{"compound": "ordered Hf0.25Zr0.5Ti0.25Si2", "space_group": "Amm2", "system": "tantalum dopant on a zirconium site, 1-in-8 replacement", "method": "r²SCAN+SOC", "average DOS within approximately ±0.4 eV of the Fermi level [states/eV per atom]": 0.283}
{"compound": "Cr23C6", "space_group": "Fm-3m", "system": "gallium dopant on a chromium site (4-fold site), 1-in-23 replacement", "method": "HSE06", "average DOS within approximately ±0.4 eV of the Fermi level [states/eV per atom]": 0.566}
{"compound": "La2Pt2Sn", "space_group": "P2/m", "method": "PBEsol", "average DOS within approximately ±0.4 eV of the Fermi level [states/eV per atom]": 0.596}
{"compound": "A15 V3Sn", "system": "antimony dopant on a tin site, 1-in-8 replacement", "method": "LDA", "average DOS within approximately ±0.4 eV of the Fermi level [states/eV per atom]": 1.373}
{"compound": "Ta2Cu3", "space_group": "I4/mmm", "method": "r2SCAN", "average DOS within approximately ±0.4 eV of the Fermi level [states/eV per atom]": 0.744}
{"compound": "TiTa2NbC4", "space_group": "R3m", "method": "LAK", "average DOS within approximately ±0.4 eV of the Fermi level [states/eV per atom]": 0.297}
{"compound": "SrRu2IrGa4", "space_group": "R-3m", "system": "neutral ruthenium antisite on the strontium site, simulation box of 32 atoms", "method": "HSEsol", "average DOS within approximately ±0.4 eV of the Fermi level [states/eV per atom]": 0.429}
{"compound": "Pt7Sn", "space_group": "Fm-3m", "system": "zinc dopant on a tin site, 1-in-4 replacement", "method": "PBEsol", "average DOS within approximately ±0.4 eV of the Fermi level [states/eV per atom]": 0.995}